At the vdW-DF2 level, Sb4As2Te3Se (space group #8) (remark: doubtful: it includes the strain energy of another functional's geometry) shows a ΔE_mix vs. C2/m Sb2AsTe2 and C2/m Sb2AsSe2 of 6.765 meV per atom.